Computed values

1. AgZn2InSe4 [Pc]: HSE06, with r2SCAN's spin-orbit correction calculated band gap in the cell 1.47 eV
2. YCu3O3 [Pccn]: DFT (r2SCAN) magnetic moment 0.00 μB/atom
3. Y4MnFe3O12 [Pc]: DFT (r2SCAN) largest atomic moment 3.81 μB, magnetisation 0.00 T, lead of parallel spins over the best other order -195 meV per magnetic atom
4. NaIn2Bi [I4/mmm]: r2SCAN+rVV10 shear modulus 12 GPa, Young's modulus 33 GPa
5. BaYCu2O5 [P4/mmm], double counting: following, bands: r2scan, kelvin: 600: r2SCAN+DMFT at 600 K magnetic ions' share of the states at the poorer edge of the gap by DMFT, taken as 0 if there is no gap or a wide band sets it 0.00 %
6. Li2MnNb2O5 [R3m]: r2SCAN+U formation energy -2.49 eV/atom
7. Sc3Ge2 [P6_3/mmc]: DFT (r2SCAN) formation energy -0.89 eV/atom
8. MnIrAl2 [P4/mmm], (110) surface: DFT (r2SCAN) work function 4.70 eV
9. Mn2IrPd2 [Cmmm]: DFT (r2SCAN) shear modulus 78 GPa, Young's modulus 203 GPa
10. SrMg5Ge3 [Cmcm]: DFT (r2SCAN) magnetic moment 0.00 μB/atom
11. Ir9Te2 [P-31m], NM calculation: DFT (r2SCAN) volume 22.1 Å³/atom
12. Pr2IrPt3 [P4332]: DFT (r2SCAN) formation energy -1.02 eV/atom
13. HfNbFe3Ru [R3m], double counting: fixed, bands: r2scan, kelvin: 600: r2SCAN+DMFT at 600 K with a fixed double counting magnetic ions' share of the states at the poorer edge of the gap by DMFT, taken as 0 if there is no gap or a wide band sets it 0.00 %
14. IrSiO4 [P2_1]: DFT (r2SCAN) volume 11.2 Å³/atom
15. In7P5S3 [R3m]: r2SCAN+rVV10 magnetic moment 0.00 μB/atom
16. LiBi2 [C2/m]: r2SCAN+rVV10 volume 29.1 Å³/atom